Calculated properties

Ba2Mg2P3 (C2/m) by r2SCAN+rVV10 => density 3.74 g/cm³, energy above competing phases 11 meV/atom, cohesive energy 3.83 eV/atom
Zn2SnS4 (I-42m) by r2SCAN => density 3.98 g/cm³, energy above competing phases 42 meV/atom, cohesive energy 3.28 eV/atom
PZO (PbZrO3) (I4/m) by r2SCAN => density 6.64 g/cm³, energy above competing phases 91 meV/atom, cohesive energy 6.06 eV/atom; vs expt.: PbZrO3 (Pbam): density 8.3 g/cm³
shandite-type Pd3Tl2S2 by r2SCAN => density 9.30 g/cm³, energy above competing phases -20 meV/atom, cohesive energy 3.62 eV/atom, states at Fermi level 0.49 per eV per atom
Sr16Al24O48Se3S (F-43m) by r2SCAN => density 3.18 g/cm³, energy above competing phases 4 meV/atom, cohesive energy 6.08 eV/atom
PrRh2Ge2 (I4/mmm) by r2SCAN => density 8.94 g/cm³, energy above competing phases -63 meV/atom, states at Fermi level 0.54 per eV per atom
fcc cobalt, no spin by r2SCAN => density 9.85 g/cm³, cohesive energy 4.23 eV/atom, states at Fermi level 1.856 per eV per atom; vs expt.: Co (Fm-3m): cohesive energy 98.7 kcal/mol (heat of sublimation at melting point); Co (β, fcc, Fm-3m): density 8.75 g/cm³ (298 K)
Cu2AlSe3 (Cc) by r2SCAN => density 5.10 g/cm³, energy above competing phases -3 meV/atom, cohesive energy 3.73 eV/atom, states at Fermi level 0.52 per eV per atom
Ca2W3O8 (Cm) by r2SCAN+U => density 7.69 g/cm³, energy above competing phases 170 meV/atom
rock-salt TiC (Fm-3m) by PBEsol => density 5.03 g/cm³, states at Fermi level 0.14 per eV per atom; vs expt.: density 4.95 g/cm³ (theoretical (fully dense))
TmFe2Al (P63/mmc) by r2SCAN => density 8.02 g/cm³, energy above competing phases 25 meV/atom, states at Fermi level 0.79 per eV per atom
Ti4Nb3Al9 (P4/mmm) by r2SCAN => density 4.57 g/cm³, energy above competing phases 47 meV/atom, cohesive energy 4.80 eV/atom, states at Fermi level 0.60 per eV per atom
Ga8Zr32BN24 (P-6m2), no spin by r2SCAN => density 6.99 g/cm³, cohesive energy 6.57 eV/atom, states at Fermi level 0.238 per eV per atom
potassium hydrogen disulfate (KHS2O7) (P21/c) by r2SCAN => density 2.38 g/cm³, energy above competing phases -18 meV/atom, cohesive energy 4.15 eV/atom
Fe3Al2Si3 (P-1) by r2SCAN => density 5.31 g/cm³, energy above competing phases -14 meV/atom, cohesive energy 4.69 eV/atom
Sc17Ir6VO36 (P1) by r2SCAN => density 6.04 g/cm³, energy above competing phases 97 meV/atom, cohesive energy 6.61 eV/atom
cesium ruthenate (Cs2RuO4) (Pnma) by r2SCAN => density 4.51 g/cm³, energy above competing phases -60 meV/atom, cohesive energy 4.22 eV/atom
OsVTe3 (P21/m) by r2SCAN+rVV10 => density 8.10 g/cm³, energy above competing phases 283 meV/atom, cohesive energy 4.30 eV/atom, states at Fermi level 0.27 per eV per atom
Zn2TeO5 (C2/c) by r2SCAN => density 6.30 g/cm³, energy above competing phases 16 meV/atom, cohesive energy 3.79 eV/atom
tantalum diantimonide (TaSb2) (C2/m) by r2SCAN => density 10.32 g/cm³, energy above competing phases -52 meV/atom, cohesive energy 4.49 eV/atom, states at Fermi level 0.11 per eV per atom
CuC2N3H2 (P-1) by r2SCAN+rVV10 => density 2.73 g/cm³, energy above competing phases 212 meV/atom, cohesive energy 4.76 eV/atom
koutekite (Cu5As2) by r2SCAN => density 8.26 g/cm³, energy above competing phases 52 meV/atom, cohesive energy 3.55 eV/atom, states at Fermi level 0.30 per eV per atom; vs expt.: Cu5As2 (koutekite): density 8.48 g/cm³ (directly measured)
Ti3NbAl2 (P-3m1) by r2SCAN => density 4.84 g/cm³, energy above competing phases 1 meV/atom, states at Fermi level 0.99 per eV per atom
BaY2NiO5 (Immm) by r2SCAN+U => density 6.11 g/cm³, energy above competing phases 9 meV/atom